Formula; Symmetry; Functional; Remark; top zone-centre optical mode [cm^-1]
MoCoSi4; P4/mmm, No. 123; DFT (PBE); without LO-TO splitting; 420
KZn4AsO3; P-6m2, No. 187; MACE-MPA-0 (machine-learned potential); without LO-TO splitting; 544